DFT results

formula & symmetry & case & theory & remark & result \\
\hline
V_Si near the interface of HfO$_2$ over SiO$_2$ on Si(110) & - & 2.7 Å into the Si from interface 4, the lower (110) face of Si against SiO2, at a site bonded to 4 Si & DFT-HSE06 & one site in one model; one charge is only metastable; a nearby site is lower; a lower state of another sort isn't counted; not converged with the cell's size; this method missed its lab check & vertical level above valence band of Si (charge +2 to +1) 0.19 eV; relaxation energy after the vertical transition (charge +2 to +1) 0.20 eV; mass-weighted displacement ΔQ between the charge states (+2/+1) 2.0 amu^½ Å \\
shorted capacitor of wurtzite Al0.67Sc0.33N (0001) on Ti-ended TiN(111) and under W(110) & - & 8 cation planes thick, ordered alloy with zigzag chains of the rarer cation, rock-salt TiN and bcc W strained to fit the film, abrupt single-domain model, polarized away from the top interface, at the interface that the polarization points toward & r2SCAN+rVV10 & not checked against measurements; the bottom electrode is strained by up to 5.6% & areal density of contacts from the film's Sc to the electrode's Ti 25.3 per nm²; shortest length of contacts from the film's Sc to the electrode's Ti 2.78 Å; mean length of contacts from the film's Sc to the electrode's Ti 3.69 Å; areal density of contacts from the film's Al to the electrode's Ti 21.7 per nm²; shortest length of contacts from the film's Al to the electrode's Ti 3.00 Å; mean length of contacts from the film's Al to the electrode's Ti 3.02 Å \\
amorphous mixed oxide of indium, gallium and zinc in the atomic proportions 1:4:1 & - & O atom (bonded to 1 In, 1 Ga and 1 Zn; 2.98 Å from the defect) at interstitial H (charge -1; as H on metal; nearest metals Ga at 1.6 Å, Zn at 1.8 Å, Ga at 2.8 Å, Ga at 2.9 Å and In at 3.1 Å) & LAK on r2SCAN geometries & such values missed their lab check; a learned potential made the glass; usually not the lowest form at this charge; includes a lasting rearrangement of the glass & quadrupole coupling C_Q of ¹⁷O -4.54 MHz \\
outward diffusion of C at the Ni/Si-terminated NiSi(010) surface & - & axes b < a < c, 1.7 C atoms/nm², from its most stable site up to 2.15 Å deep to that on the surface & rev-vdW-DF2 & not checked against measurements; a host atom moved far off its site; the saddle leads to a state with a displaced host atom & overall barrier (without zero-point energy) 0.67 eV; zero-point correction to the barrier -0.01 eV; rate prefactor (300 °C) 5.2e+12 s⁻¹ \\
a-Al$_2$O$_3$/a-InGaZnO$_4$ stack & - & added W atom (bonded to 4 O at 1.74 to 1.82 Å; 1.4 Å into the amorphous InGaZnO4 from the interface) at W on Ga's site with added F (charge +2; at the interface) in a stack & PBEsol ΔSCF on HSE06 geometries & atoms' shifts narrowly missed their lab check; one small model of the interface; includes a wider rearrangement of the stack; atoms move off their sites; a final state kept from drawing electrons into an empty level & core-level W 4f7/2 binding energy (from the valence band maximum of amorphous InGaZnO4, calibrated to one measured line) 33.55 eV \\
the reaction AlH3(N(CH3)3)* → AlH2(N(CH3)3)* + H* on Al-terminated θ-CuAl2(001) precovered with 2.2 Me-amd per nm² & - & 1.83 nm² cell, Me-amd: N,N'-dimethylacetamidinate & harmonic transition-state theory on RPBE//rev-vdW-DF2 & the layer has a lower arrangement that the search missed; the layer rearranges into a higher form than its reference, and a lower one may exist; may be too fast, as any rise to the separated fragments isn't counted & log10 of the reaction probability per collision from the gas (300 °C, if the layer doesn't block it) -14.2 \\
aqueous conversion of [TiCl(OH)3(H2O)2]⁻ (distorted octahedral, doublet) to [TiCl(OH)3]⁻ (tetrahedral, doublet) & - & water in the balanced reaction taken as liquid & LC-ωPBE-D3(BJ)/SMD//B3LYP-D4 with no outer waters & not checked against measurements & standard Gibbs energy change at 25 °C -8.8 kJ/mol \\
rhombohedral BaTiO$_3$ & R3m & Be substituting for Ba (BeBa) & DFT-r2SCAN & - & distance from the Be atom to its nearest neighbour, O (charge +2) 1.55 Å; displacement of the Be atom from the lattice site (charge +2) 1.44 Å; distance from the Be atom to its nearest neighbour, O (charge 0) 1.58 Å; displacement of the Be atom from the lattice site (charge 0) 1.53 Å \\
bare (10-10)-oriented ruthenium surface & - & ordered monolayer of the amine C6H7N (R-NH2 → RNH2*, R = phenyl), molecules packed at 3.49 per nm², 2 to a cell & rev-vdW-DF2 & a ring has leant over, and binds through its carbons & mean number of bonds to the surface 3 per molecule; mean bond length from the molecule's N to the surface's Ru 2.23 Å; mean bond length from the molecule's C to the surface's Ru 2.31 Å \\
surface step CH$_3$OH* + F* → CH$_3$O* + HF* on the (100) face of iridium & - & - & harmonic transition-state theory on r2SCAN+rVV10//rev-vdW-DF2 & the same calculation in rev-vdW-DF2 missed its lab check on barriers & log10 of the backward rate constant in s⁻¹ (300 °C, per site at unit coverages) 11.6 \\
hexagonal GaN & - & Zn–Li complex (ZnGa–LiGa), net magnetization 1 μB (q = -2), 0 μB (q = -3) & DD-r2SCAN & the pair isn't bound at some charges; such values missed their lab check & vertical emission energy if radiative (electron capture at charge -2) 0.63 eV; vertical photoionization energy (electron release from charge -3) 2.05 eV; vertical emission energy if radiative (hole capture at charge -3) 1.64 eV; vertical photoionization energy (hole release from charge -2) 3.06 eV \\
α-quartz SiO$_2$(0001) with 9.7 geminal silanols per nm² after addition of 4.2 HCl per nm² & - & recoil ejection of H2O from the surface, T = 0 K, supercell area 1.44 nm², one trajectory following a 7.016 eV outward normal recoil of the whole H$_2$O species, with its O atom 3.30 Å deeper than the topmost atom and 1 O–Si bond to the surface & r2SCAN molecular dynamics & may be off, as the trajectory didn't conserve energy well & gain in potential energy (at 197.91 fs) 5.75 eV; gain in potential energy (at 220.92 fs) 6.08 eV; gain in potential energy (at 241.45 fs) 5.04 eV \\
monoclinic ZrO2 & P21/c & vanadium (V, which isn't a vacancy) on Zr's site, charge +2, spin 1/2, about C1 symmetry, nucleus: Zr with 7 O at 2.01 to 2.32 Å, 2.15 Å from the atom with the most spin & r2SCAN on HSE06 geometries & hardly checked against measurements for such a metal; a lower, rearranged state exists; the isotropic part lacks core polarization; in a test radical the isotropic part was over 25% off the all-electron value & axial ⁹¹Zr hyperfine coupling b (A∥ = a + 2b) 0.50 MHz \\
Al(CH$_3$CH(CH$_2$)CH$_3$)I* ⟶ Al(CH$_3$CH(CH$_2$)CH$_3$)* + I* over the Al termination of D023-type ZrAl$_3$(110) & - & - & RPBE//rev-vdW-DF2 & this method puts whole depositions too far uphill & reaction energy (each species adsorbed separately) -0.15 eV \\
otherwise H-covered 3C-SiC(001)-2×1 & - & reaction SiCl4(g) → SiCl3* + Cl* (dissociative adsorption) at the two atoms of one dimer (bare Si and bare Si), 1.52 nm² cell & transition-state theory on RPBE//r2SCAN+rVV10 & r2SCAN+rVV10 missed its lab check on barriers & log10 of the rate of crossing the barrier in s⁻¹ (from the gas at 1 Torr, per free site, 1100 °C) -1.2; log10 of the rate of crossing the barrier in s⁻¹ (from the gas at 1 Torr, per free site, 1350 °C) -0.7; log10 of the rate of crossing the barrier in s⁻¹ (from the gas at 1 Torr, per free site, 1600 °C) -0.3 \\
gallium vacancy near the interface of Al$_2$O$_3$ with the As-terminated (001) surface of In$_{0.5}$Ga$_{0.5}$As & - & d = 2.4 Å from interface 2 into In$_{0.5}$Ga$_{0.5}$As, bottom As-terminated (001) face of In$_{0.5}$Ga$_{0.5}$As facing Al$_2$O$_3$, 4-fold As coordination & HISS & one site in one model; one charge is only metastable; the defect moves or rebonds away from this site; the same calculation in HSE06 missed its lab check & transition level above valence band of In0.5Ga0.5As (+1/0) 1.31 eV \\
(2×1) reconstruction of clean Si(001) & - & band of the Ge-B stretch of BH2 bonded to two Ge (the higher in wavenumber of 2 such; one mode per cell) at the reacting site after the step BH3(g) → BH2* + H* (at the two atoms of one dimer (bare Ge and bare Ge)), 2.4 nm² per periodic cell & DFT-PBEsol & the product may have lower forms & mean length of the stretching bonds 1.978 Å \\
Zn$_2$SnO$_4$ (P$_{4122}$), with 25% of Sn replaced by Sb (3.1 × 10^21 cm^-3) & - & periodically repeated neutral dopants, lattice constants fixed at the undoped r2SCAN values & DFT-r2SCAN & not checked against measurements & change from spin-orbit coupling in the Fermi level's depth in the band (undoped host with as many electrons in rigid bands) -0.001 eV \\
Si$_3$N$_4$ & - & N PKA, β-Si$_3$N$_4$, 3-fold-axis site, 3-coordinated (Si), 182 atoms at 0 K, PKA along hexagonal [-0.96 1 -0.04 0.97], 15° from the nearest bonded-neighbour direction, 0.5 Å impact parameter on the Si atom 1.7 Å ahead & r2SCAN molecular dynamics & not checked against measurements; from the kinematics of one head-on collision with a free atom & minimum Xe ion energy to give the threshold recoil (for any lasting damage) 118 eV; minimum electron energy to give the threshold recoil (for any lasting damage) 216 keV \\
amorphous indium zinc oxide with an atomic In:Zn ratio of 5:1 & - & O atom (of a hydroxyl; neighbours Zn at 2.17 Å (which has 5 O), In at 2.19 Å (5 O), In at 2.34 Å (6 O); H at 0.969 Å; 0.97 Å from the defect) at interstitial H (charge +1; as a hydroxyl; nearest metals Zn at 2.5 Å, In at 2.6 Å, In at 2.6 Å, In at 3.0 Å and Zn at 3.2 Å) & DFT-r2SCAN & not checked against measurements; a learned potential made the glass; without the cell's charged background, about 0.2 eV higher per unit of positive charge; with the core hole its sign may differ & initial-state O 1s binding-energy shift (relative to its element's mean in the defect-free film) 1.32 eV; initial-state O 1s binding-energy shift (relative to the same atom without the defect) 1.84 eV \\
zinc-blende GaAs & F-43m & Ga on As's site next to interstitial H, charge -1, Cs symmetry, local vibrational mode: the 2nd highest of 3 & DFT-r2SCAN & the cell may be too small & isotope shift of the harmonic wavenumber (D in place of the defect's H) -259.0 cm-1; harmonic H/D wavenumber ratio (D in place of the defect's H) 1.384 \\
inward diffusive transport of N at the mixed Al–Ni termination of NiAl(110) & - & weakest-bound atom of a 10.0 atoms/nm² N adlayer (7 per supercell), from its preferred adsorption site to its preferred subsurface site in the top 2.15 Å, others still adsorbed & RPBE + harmonic transition-state theory on rescaled rev-vdW-DF2 geometries and vibrations & not checked against measurements; the layer reconstructs the surface, and other reconstructions may be lower; metastable, as a structure with a displaced host atom lies over 1 eV lower & log10 of the rate constant in s⁻¹ (200 °C) -5.8; log10 of the rate constant in s⁻¹ (300 °C) -2.5; log10 of the rate constant in s⁻¹ (400 °C) -0.2 \\
F occupying the oxygen site in a-InGaZnO$_4$ cooled from the melt at 3 K/ps & - & O site, defect-free cell: d(O–Zn) = 1.96 Å, d(O–Ga) = 2.02 Å, d(O–In) = 2.19, 2.26 Å & DFT-r2SCAN & a learned potential made the glass; not checked against measurements; one site in one model; one of its charges may have a lower form; in a larger cell the conduction band may take its electrons & transition level below conduction band (+1/-1) -0.86 eV \\
gas-phase abstraction Mo((CH3)3CN)2(N(CH3)2)2 + OH → Mo((CH3)3CN)2(CH3NCH2)(N(CH3)2) + H2O & - & - & collision theory for hard spheres 5 Å across & not checked against measurements; no saddle was found, and the real rate may be far lower & log10 of an upper bound on the rate constant in cm³ molecule⁻¹ s⁻¹ (100 °C, high-pressure limit) -9.3; log10 of an upper bound on the rate constant in cm³ molecule⁻¹ s⁻¹ (200 °C, high-pressure limit) -9.2; log10 of an upper bound on the rate constant in cm³ molecule⁻¹ s⁻¹ (300 °C, high-pressure limit) -9.2; log10 of an upper bound on the rate constant in cm³ molecule⁻¹ s⁻¹ (400 °C, high-pressure limit) -9.1 \\
O-deficient, Sr-doped monoclinic Hf$_{0.25}$Zr$_{0.75}$O$_2$ (P21/c), 6.25% of cation sites holding Sr and 3.12% of O sites empty for charge neutrality & - & zero pressure, one Zr$_{23}$Hf$_7$Sr$_2$O$_{62}$ SQS & r2SCAN+rVV10 & - & mean Born effective charge of Sr 2.68 e; mean Born effective charge of Zr 5.20 e; mean Born effective charge of Hf 5.20 e; mean Born effective charge of O -2.60 e \\
amorphous mixed oxide of indium, gallium and zinc in the atomic proportions 5:1:6 & - & O atom (bonded to 1 In, 1 Ga and 1 Zn at 1.80 to 2.07 Å), non-defective cell, melt-quench realization 7 & LAK on r2SCAN geometries & such values missed their lab check; a learned potential made the glass & quadrupole coupling C_Q of ¹⁷O 4.58 MHz \\
cubic Y2O3 & Ia-3 & N on O's site, net spin 2 μB at charge +3 and 1 μB at charge +2 & DFT-r2SCAN & it has rearranged away from the named sites; one charge is never the lowest (negative U); such energies were too low in their lab check & vertical emission energy if radiative (electron capture at charge +3) 3.04 eV \\
ferroelectric LiTaO$_3$ & R3c & Ca substituting for Ta (CaTa) & r2SCAN with HSE06 band edges + a polaron self-interaction correction & the host's gap is unsure; the carriers probably lie mostly on the host's atoms & transition level above valence band (+1/-2) 1.41 eV; transition level below conduction band (+1/-2) 4.03 eV; transition level above valence band (-2/-3) 1.64 eV; transition level below conduction band (-2/-3) 3.80 eV \\
dissociation of adsorbed PF into adsorbed F and P on Al/Ru-terminated RuAl(110) & - & - & rev-vdW-DF2 & this method missed its lab check & activation barrier from the adsorbed reactant 0.06 eV \\
amorphous indium zinc oxide with an atomic In:Zn ratio of 1:3 & - & Zn atom (bonded to 4 O; 2.51 Å from the defect) at interstitial H (charge -1; as a hydroxyl; nearest metals Zn at 2.5 Å, Zn at 2.6 Å, Zn at 2.7 Å, Zn at 2.7 Å and In at 2.9 Å) & LAK on r2SCAN geometries & such values missed their lab check; a learned potential made the glass; it may ionize in a larger cell; metals trap two of the electrons, and in HSE06 such forms are almost never as stable as charge +1; includes a lasting rearrangement of the glass & quadrupole coupling C_Q of ⁶⁷Zn 44.1 MHz \\
amorphous In-Zn oxide (In:Zn = 1:1) & - & In atom (bonded to 6 O; 2.84 Å from the defect) at interstitial H (charge -1; as a hydroxyl; nearest metals In at 2.5 Å, In at 2.7 Å, In at 2.8 Å, In at 2.8 Å and In at 3.1 Å) & DFT-r2SCAN & such values missed their lab check, which had only other elements; a learned potential made the glass; it may ionize in a larger cell; metals trap two of the electrons, and in HSE06 such forms are almost never as stable as charge +1 & quadrupole coupling C_Q of ¹¹⁵In 183 MHz; field-gradient asymmetry η 0.26 \\
freestanding (101)-oriented HfO$_2$ thin film 8 cation layers thick, cut from the ferroelectric orthorhombic Pca2_1 phase & - & [001] polar axis, added O coverage of 3 per 36 Å² on each face, bound as peroxide & r2SCAN on r2SCAN+rVV10 geometries & not checked against measurements; includes the effect of the field from its faces' net charge; the bare film is only metastable & energy change from the bare film (per O added as a peroxide, taking up O2, negative if favorable) 0.282 eV \\